r2SCAN+rVV10//rev-vdW-DF2 gives MoCl₄_ads + BH₂_ads → MoCl₃_ads + BH₂Cl_ads over Mo(321) (remark: the same calculation in rev-vdW-DF2 missed its lab check; the barrier may be too low, as DFT didn't follow the whole path; a much lower path may exist; only an estimate, as no saddle converged; a reactant or product has no intact minimum) an activation barrier with respect to the separately adsorbed reactants of 2.17 eV.

RPBE//rev-vdW-DF2 gives the reaction Ti(N(CH3)2)2(C2H5)Cl* + H* → Ti(N(CH3)2)2Cl* + C2H6* on Al-terminated γ-TiAl(110) an activation barrier with respect to the separately adsorbed reactants of 0.92 eV.

RPBE//rev-vdW-DF2 predicts that the reaction TiCl4* + SiH3* → TiCl3* + SiH3Cl* on Si-terminated C49-TiSi2(021) (axes a < c < b) (remark: a lower minimum lies just before the saddle; DFT didn't follow the whole path) has an activation barrier with respect to the separately adsorbed reactants of 1.37 eV.

r2SCAN+rVV10//rev-vdW-DF2 predicts that the reaction CH₂C(O)O* + O* → CHC(O)O* + OH* on the Rh(111) surface (remark: the same calculation in rev-vdW-DF2 missed its lab check; the slab's lower magnetic state isn't used) has an activation barrier with respect to the separately adsorbed reactants of 1.83 eV.

r2SCAN+rVV10//rev-vdW-DF2 predicts that the reaction CH2C(O)CH2O* + O* → CH2C(O)CHO* + OH* on Cu(111) (remark: the same calculation in rev-vdW-DF2 missed its lab check) has an activation barrier with respect to the separately adsorbed reactants of 1.34 eV.

RPBE//rev-vdW-DF2 predicts that the reaction H2O* + O* → 2 OH* on Si-terminated IrSi(011) (axes b < a < c) has an activation barrier with respect to the separately adsorbed reactants of 0.02 eV.

rev-vdW-DF2 predicts that H₂O* + O* → 2 OH* on the Pt(111) surface (remark: this method missed its lab check; the top lies below the separated reactants or products) has an activation barrier with respect to the separately adsorbed reactants of 0.33 eV.

optB88-vdW//rev-vdW-DF2 gives the reaction NH₂* + O* → NH* + OH* on the Ru(0001) surface (remark: the same calculation in rev-vdW-DF2 missed its lab check) an activation barrier with respect to the separately adsorbed reactants of 1.40 eV.

optB88-vdW//rev-vdW-DF2 gives the reaction N(CH3)2* + HI* → HN(CH3)2* + I* on W(110) (remark: the same calculation in rev-vdW-DF2 missed its lab check) an activation barrier with respect to the separately adsorbed reactants of 0.40 eV.

optB88-vdW//rev-vdW-DF2 gives the reaction RuF5* + SiH3* → RuF4* + SiH3F* on Ru/Si-terminated CsCl-type RuSi(110) (remark: the same calculation in rev-vdW-DF2 missed its lab check; the saddle has no imaginary mode on a rigid slab; further bonds break past the saddle) an activation barrier with respect to the separately adsorbed reactants of 1.20 eV.

optB88-vdW//rev-vdW-DF2 gives the reaction AlH(CH3)2Br* + TaBr4* → Ta(CH3)Br4* + AlH(CH3)Br* on Al-terminated Al3Ta(110) (remark: the same calculation in rev-vdW-DF2 missed its lab check; a lower path, on which other bonds change too, may exist; only an estimate, as no saddle converged) an activation barrier with respect to the separately adsorbed reactants of 2.25 eV.

r2SCAN+rVV10//rev-vdW-DF2 predicts that the elementary step Ti(NH)F₂* + H* → Ti(NH)F* + HF* on N/Ti-terminated TiN(100) (remark: the same calculation in rev-vdW-DF2 missed its lab check; freeing the products takes more than this barrier; a reactant or product has no intact minimum) has an activation barrier with respect to the separately adsorbed reactants of 2.00 eV.

RPBE//rev-vdW-DF2 predicts that the reaction CH₃CH₂C(O)CHCHCHCH* + O* → CH₃CHC(O)CHCHCHCH* + OH* on the Ir(111) surface (remark: the barrier may be too low, as DFT didn't follow the whole path) has an activation barrier with respect to the separately adsorbed reactants of 1.04 eV.

rev-vdW-DF2 predicts that the elementary step SiH₄(ads) + I(ads) → SiH₃(ads) + HI(ads) on the Si-terminated (110) surface of Mo₃Si (remark: this method missed its lab check) has an activation barrier with respect to the separately adsorbed reactants of 1.64 eV.

rev-vdW-DF2 predicts that WCl₅(a) + Si(a) → WCl₄(a) + SiCl(a) on tetragonal WSi₂(112) (Si-terminated) (remark: this method missed its lab check; a lower path, on which other bonds change too, may exist; a reactant or product has no intact minimum) has an activation barrier with respect to the separately adsorbed reactants of 1.00 eV.

r2SCAN+rVV10//rev-vdW-DF2 predicts that the reaction Ni(acac)* + H* → Ni* + Hacac* on Ni(111) (Hacac: acetylacetone (enol), acac: acetylacetonate) (remark: the same calculation in rev-vdW-DF2 missed its lab check; the saddle is only one stage's, and another may be higher; DFT didn't follow the whole path) has an activation barrier with respect to the separately adsorbed reactants of 1.36 eV.

optB88-vdW//rev-vdW-DF2 gives the conversion of Ta(CH₃)₂* + H* to Ta(CH₃)* + CH₄* on the N termination of ε-TaN(10-11) (remark: the same calculation in rev-vdW-DF2 missed its lab check; the saddle is only one stage's, and another may be higher; DFT didn't follow the whole path) an activation barrier with respect to the separately adsorbed reactants of 1.85 eV.

RPBE//rev-vdW-DF2 predicts that the reaction NH* + O* → OH* + N* on Co/Si-terminated CoSi(100) has an activation barrier with respect to the separately adsorbed reactants of 0.98 eV.

r2SCAN+rVV10//rev-vdW-DF2 gives the reaction MoH* + H* → Mo* + H2* on Si-terminated Mo5Si3(110) (remark: the same calculation in rev-vdW-DF2 missed its lab check; only an estimate, as no saddle converged; the top lies below the separated reactants or products) an activation barrier with respect to the separately adsorbed reactants of 1.07 eV.

optB88-vdW//rev-vdW-DF2 gives the reaction NH* + O* → OH* + N* on Mo/Si-terminated tetragonal MoSi2(110) (remark: the same calculation in rev-vdW-DF2 missed its lab check) an activation barrier with respect to the separately adsorbed reactants of 1.21 eV.

optB88-vdW//rev-vdW-DF2 predicts that the AlCl₃ + ScBr₃ → AlBrCl₃ + ScBr₂ reaction with all species adsorbed on Al/Sc-terminated Al₃Sc(111) (remark: the same calculation in rev-vdW-DF2 missed its lab check; only an estimate, as no saddle converged; further bonds break past the saddle; the top lies below the separated reactants or products) has an activation barrier with respect to the separately adsorbed reactants of 0.62 eV.

rev-vdW-DF2 gives the reaction Hf(N(CH3)2)* + H* → Hf* + HN(CH3)2* on Si-terminated HfSi(210) (axes b < c < a) (remark: this method missed its lab check; a lower minimum lies just before the saddle; only an estimate, as no saddle converged) an activation barrier with respect to the separately adsorbed reactants of 1.30 eV.

r2SCAN+rVV10//rev-vdW-DF2 gives the reaction Mo(N(CH3)2)(NH)* + H* → Mo(NH)* + HN(CH3)2* on Mo/N-terminated β-Mo2N(001) (remark: the same calculation in rev-vdW-DF2 missed its lab check; the saddle is only one stage's, and another may be higher; a much lower path may exist; DFT didn't follow the whole path) an activation barrier with respect to the separately adsorbed reactants of 2.12 eV.

rev-vdW-DF2 gives the reaction CoCl₂* + Si* → CoCl* + SiCl* on the Co(0001) surface (remark: this method missed its lab check; the saddle is only one stage's, and another may be higher; DFT didn't follow the whole path) an activation barrier with respect to the separately adsorbed reactants of 0.38 eV.